Simulation summary

transition-state theory on rev-vdW-DF2//r²SCAN+rVV10 run on amorphous SiO2 with 4.1×10¹⁴ OH/cm², N,N-dimethylaniline adsorbed, 1.45 nm² surface unit cell (remark: not checked against measurements; one patch of a glass that a learned potential made; the slab has a lower form) finished: Arrhenius activation energy Ea,des for desorption of the intact molecule, T = 250 °C = 0.90 eV, log10 of the rate coefficient for molecular desorption in s⁻¹ at 150 °C = 6.9, log10 of the rate coefficient for molecular desorption in s⁻¹ at 250 °C = 8.9, log10 of the rate coefficient for molecular desorption in s⁻¹ at 350 °C = 10.3, log10 of the rate coefficient for molecular desorption in s⁻¹ at 450 °C = 11.3